First-principles data

- GeAs2Te4 [R-3m], In on the Ge site (InGe), 1 in 4: r2SCAN+rVV10 lattice constant a 4.110 Å, lattice constant c 39.98 Å, mean distance from the doped site to its 6 nearest neighbours 2.997 Å, change in volume per atom 0.344 %
- ordered InP0.125As0.875 [Cm], Pb on the In site (PbIn) (site 5 of 8), 1 in 16: r2SCAN meta-GGA lattice constant a 29.27 Å, lattice constant b 4.318 Å, lattice constant c 7.458 Å, mean distance from the doped site to its 4 nearest neighbours 2.782 Å, change in volume per atom 1.342 %
- nickel pyrovanadate [C2/m]: r2SCAN meta-GGA lattice constant a 6.213 Å, lattice constant b 8.528 Å, lattice constant c 4.929 Å
- H2MnPCO6 [C2/m], Ge on the P site (GeP), 1 in 4: r2SCAN meta-GGA lattice constant a 5.956 Å, lattice constant b 14.80 Å, lattice constant c 5.580 Å, mean distance from the doped site to its 4 nearest neighbours 1.752 Å, change in volume per atom -0.808 %